Calculations on the (10-10) surface of Sr6Rh2Ag (P-31m) (12.7 Å film) with DFT-HSE06 yield a density of states within about 0.2 eV of the Fermi level of 0.542 states/eV per atom. Calculations on a neutral vacancy on the Pd sublattice (site 1 of 3) in tetragonal FePd3 (I4/mmm) (in the palladium-rich limit, using a cell of 32 atoms) with DFT-PBEsol yield a formation energy of 1.7 eV. Calculations on S-site Se (next to 2 Hf and 1 Zr) in triclinic HfZr2S3Te3 (P1) (1 out of 12) with MS1 yield a density of states within about 0.4 eV of the Fermi level of 0.178 states/eV per atom. Calculations on a (100) thin film of Ti2Pd2Ag (approximately 15 Å thick, indexed in the ordered unit cell, with Ni on the outermost Pd sites) with HISS yield a magnetic moment of 0.3 μB per atom. Calculations on a neutral Ti vacancy in Ti2Pt9Ge (P4/mmm) (24-atom cell, from the pure elements) with DFT-r2SCAN yield a formation energy of 3.6 eV. Calculations on a neutral Sr vacancy (site 1 of 2) in Sr2TlInI6 (R3) (30-atom cell) with mBJ yield a calculated gap between filled and empty levels of 1.623 eV. With DFT-PBEsol, we obtain for the (110) face of monoclinic Mg2Nb2O7 (C2/m) (10.4 Å thick layer) an ionization energy of 7.1 eV. Calculations on a neutral vacancy on the Hg sublattice in tetragonal Na2HgSe2 (I4/mmm) (periodic cell with 25 atoms) with DFT-PBEsol yield a net spin moment of the cell of 1.985 μB and a largest spin moment on one atom of 0.327 μB. Calculations on a neutral Ti-on-Sb antisite in Hf3Ti7Ga3Sb3 (P-62m) (32-atom cell) with DFT-HSE06 yield a density of states within about 0.4 eV of the Fermi level of 0.522 states/eV per atom. With r2SCAN+D3(BJ)-ATM, we obtain for the (100) face of tetragonal Y5InSe4 (I4/m) (9.2 Å thick layer) a surface energy of 1.0 J/m². Calculations on Mg3Y3PdCuGa (P3) with DFT-HSE06 yield a density of states within about 0.4 eV of the Fermi level of 0.601 states/eV per atom. With DFT-r2SCAN, we obtain for the (110) surface of ScNbCo2 (P4/mmm) (6.4 Å film) a calculated band gap of 0.0 eV.